Computed values

Task: estimate the HSEsol result for NaCl-type neodymium monophosphide.
Answer: magnetic moment per atom 1.55 μB/atom

Q: What does DFT-PBEsol give for rhombohedral VHf2TaC4 (R-3m, rhombohedral)?
A: The density of states N(E) averaged over approximately EF ± 0.2 eV is 0.325 states/eV per atom, the G_VRH is 208.4 GPa, the Hill-averaged Young's modulus is 503.3 GPa, the elastic stiffness c11 is 555.3 GPa, the elastic stiffness c12 is 138.0 GPa and the elastic stiffness c13 is 166.5 GPa.

Q: What does DFT (LDA) give for MgYCu (P-62m) (remark: doubtful: it includes the strain energy of another functional's geometry)?
A: The formation energy per atom is -0.19 eV atom⁻¹.

Task: estimate the DFT-HSE06 result for the (101) surface of Nb8Au (I4/mmm) (9.5 Å film).
Answer: density of states N(E) averaged over approximately EF ± 0.2 eV 0.802 states/eV per atom

Q: What does r2SCAN+SOC give for monoclinic BaCaZn (C2/m, monoclinic)?
A: The density of states N(E) averaged over approximately EF ± 0.2 eV is 1.128 states/eV per atom.

Task: estimate the optPBE-vdW result for substitutional Ni on the Au site (6-fold site) in cubic YAu5 (F-43m, cubic) (20% Ni doping).
Answer: density of states N(E) averaged over approximately EF ± 0.4 eV 0.494 states/eV per atom

Task: estimate the r2SCAN+D3(BJ) result for monoclinic VSn2PtSe8 (P2/m, monoclinic).
Answer: a 5.686 angstrom, unit-cell parameter b 3.735 angstrom and lattice parameter c 13.15 angstrom

Q: What does DFT-r2SCAN give for substitutional vanadium on the Mo site (6-fold site) in monoclinic ordered W0.5Mo4.5Ge3 (C2, monoclinic) (substitution level 1/18)?
A: The a is 11.01 angstrom, the unit-cell parameter b is 9.829 angstrom, the lattice parameter c is 4.953 angstrom, the mean dopant-site bond length (CN = 6) is 2.543 angstrom and the per-atom volume change ΔV/V0 is -0.640 %.

Task: estimate the HSEsol result for the (010) surface of Ga2S2Te (Cc) (10.4 Å film).
Answer: theoretical lowest direct band-gap energy E_dir 1.708 eV

Q: What does PET-MAD-S 1.6 (machine-learned potential) give for AuCuSnBi (P3m1)?
A: The G_VRH is 25.79 GPa, the Hill-averaged Young's modulus is 70.02 GPa, the elastic stiffness c11 is 116.0 GPa, the elastic stiffness c12 is 68.32 GPa, the elastic stiffness c13 is 59.50 GPa and the elastic stiffness c33 is 130.8 GPa.

Q: What does DFT-PBEsol give for the (10-10) surface of MgSn5 (P-62m) (9.8 Å film)?
A: The specific surface energy is 0.43 J/m2.

Q: What does N12-SX give for hexagonal FrScSe2 (P63/mmc, hexagonal)?
A: The theoretical lowest direct band-gap energy E_dir is 2.618 eV.